Computed values

compound  space group  case  experiment  theory  remark  result
Sc3ZnO  P63/m  -  -  revTPSS  -  theoretical E_g 0.00 eV
NbAlO4  No. 216  under 8 GPa pressure  -  DFT-LDA  -  theoretical direct band gap 5.052 eV
K2Ca2SbBi  No. 99  -  -  SevenNet-0 (machine-learned potential)  -  min. optical phonon freq. at Γ (imag. as negative) 45.05 cm-1
zircon-type LuPO4  -  -  band gap = 8.27 eV (approximate)  HSE03  -  theoretical E_g 7.74 eV
K2BrCl  No. 65  -  -  GGA-PBEsol  -  low-frequency dielectric constant 3.4
Mg2SeTe  No. 166  -  -  TASK  -  effective mass of electrons 0.30 m_e
RhHfLiSi  No. 216  -  -  PBEsol on HSE06 bands+SOC  -  hole mobility at room temperature averaged over x, y and z 62.03 cm² V⁻¹ s⁻¹
SnHgAgCuSe2Te2  No. 5  -0.8% (010) biaxial strain  -  r²SCAN  -  min. optical phonon freq. at Γ (imag. as negative) 20.97 cm-1
CdZn2BeTe4  No. 111  -  -  DFT-LDA  -  mean atomic volume 27.0 Å^3/atom
L12 Cu3Pt  -  -  -  r²SCAN-L  -  electronic density of states near the Fermi level (within about 0.2 eV) 0.465 states/eV per atom; avg. Fermi velocity v_F 5.752 10⁵ m/s
ZnAg2SiSe2S2  No. 7  -  -  PET-OMat-S+D3(BJ) (machine-learned potential)  -  Hill shear modulus 17.63 GPa; VRH-averaged elastic modulus E 48.33 GPa; frequency of the highest optical mode at Γ in the computed cell 496.5 cm-1; E_mix (ref. Ag2ZnSiS4 and Ag2ZnSiSe4, both Pmn21) 1.781 meV/atom; polycrystalline Poisson's ratio ν (Hill average) 0.371; polycrystalline P-wave velocity 4.138 km/s
MnSnS4  P2/m  +1.5% shear strain between [010] and [001]  -  r²SCAN+rVV10  without LO-TO splitting  top zone-centre optical mode 357 cm-1
In5P4Sb  No. 8  -  -  GGA-PBEsol  -  Hill shear modulus 29.10 GPa; VRH-averaged elastic modulus E 75.20 GPa; polycrystalline Poisson's ratio ν (Hill average) 0.292; empirically estimated Vickers hardness 4.394 GPa; polycrystalline P-wave velocity 4.434 km/s; transverse sound velocity v_t of the polycrystalline aggregate 2.403 km/s
rhombohedral AlLaO3  No. 167  -4.5% (0001) biaxial strain  -  PBEsol+D3(BJ)  -  ΔE vs. the undeformed cell 69.64 meV/atom; average in-plane stress (σ_xx + σ_yy)/2 (tensile > 0) -25.81 GPa
InCoSi  No. 11  -  -  GGA-PBEsol  -  min. optical phonon freq. at Γ (imag. as negative) 107.7 cm-1
Ca4NBiTe  No. 63  -  -  r²SCAN  -  harmonic average of the effective mass of holes over crystal directions 0.272 m_e
Nb4B2SnSe  P-6m2  -  -  SOGGA  -  electronic density of states near the Fermi level (within about 0.2 eV) 0.400 states/eV per atom
MgZnCuInS4  I-4  +2.25% shear strain between [001] and [110]  -  GGA-PBEsol  doubtful  low-frequency dielectric constant 9.7
Nb4AsP3  No. 5  -  -  GGA-PBEsol  -  formation energy per atom -1.01 eV per atom
YMn2Ga2  I4/mmm  -  -  PET-OMat-S (machine-learned potential)  not the ground state  bulk modulus B_0 77 GPa
AlGa3Sb3As  No. 8  -  -  PET-OMAD-S (machine-learned potential)  without LO-TO splitting  top zone-centre optical mode 330 cm-1
Al2CuCo  No. 225  -  -  PET-OMat-S (machine-learned potential)  -  min. optical phonon freq. at Γ (imag. as negative) 150.9 cm-1
Na2KAs  No. 160  keeping the KNa2P lattice  -  WC  -  electronic density of states near the Fermi level (within about 0.2 eV) 0.147 states/eV per atom
AlY5Sb6  No. 146  -  -  MACE-MPA-0 (machine-learned potential)  without LO-TO splitting  top zone-centre optical mode 227 cm-1
Si2SeS2  No. 9  -  -  MACE-MPA-0 (machine-learned potential)  -  bulk modulus B_0 12 GPa
Pd2Nb  No. 71  -3% (100) biaxial strain  -  r²SCAN  -  mean atomic volume 15.2 Å^3/atom
ScFrS2  No. 194  -  -  r²SCAN  -  low-frequency dielectric constant 14.6